First-principles data

compound & space group & functional & width of the energy range where the principal components of Re ε differ in sign [eV] & avg. Im ε$_{inter}$ for λ from 800 to 2500 nm \\
\hline
SrCuGa$_{3}$ & I4mm & r²SCAN & 0.00 & 23 \\
NiCu$_{3}$Al$_{2}$ & Cmmm & r²SCAN & 0.00 & 15 \\
δ′-Ti2N & I41/amd & r²SCAN & 0.00 & 35 \\
LaAu$_{2}$Zn$_{4}$ & P4$_{2}$/mnm & r²SCAN & 0.00 & 51 \\
VCoRuIr & Pmmm & r²SCAN & 0.00 & 70 \\
SrPdZn$_{2}$Sn & Imm2 & r²SCAN & 0.00 & 27 \\
Pt$_{3}$AuSn$_{6}$ & R-3m & r²SCAN & 0.00 & 42 \\
Pt$_{5}$Ag$_{4}$ & I4/mmm & r²SCAN & 0.00 & 58 \\
BaSrNi4Ge2 & P-6m2 & r²SCAN & 0.86 & 10 \\
V$_{6}$Rh$_{12}$Zn & R-3 & r²SCAN & 0.00 & 81 \\
CuZn$_{13}$ & C2/m & r²SCAN & 0.00 & 80 \\
C$_{18}$H$_{12}$AuS$_{12}$ & P-1 & r2SCAN+rVV10 & 0.40 & 2.4 \\
MgNbB$_{4}$ & P6/mmm & r²SCAN & 0.00 & 9.6 \\
Pd2Pt5Al & I4/mmm & r²SCAN & 0.00 & 67 \\
CaAg$_{4}$ & I4/m & r²SCAN & 0.00 & 25 \\
CuGeP$_{2}$ & I-42d & r²SCAN & 0.00 & 14 \\